Simulation summary

With optB88-vdW//rev-vdW-DF2, we obtain for Al(CH3CH(CH2)CH3)3F(ad) → Al(CH3CH(CH2)CH3)3(ad) + F(ad) on RuAl(100) (Al-terminated) (remark: this method puts whole depositions too far uphill) a reaction energy (each species adsorbed separately) of 0.48 eV.
With optB88-vdW//rev-vdW-DF2, we obtain for the rearrangement cyclo[C(CF3)CHC(CF3)OSiO]* → SiOC(CF3)(CHC(CF3)(O))* on Ir (111) (remark: not checked against measurements) a reaction energy (each species adsorbed separately) of 0.34 eV.
Calculations on the reaction CHCCHCHO* → CHCCHCO* + H* on Rh(100) with r²SCAN+rVV10//rev-vdW-DF2 (remark: not checked against measurements) yield a reaction energy (each species adsorbed separately) of 0.08 eV.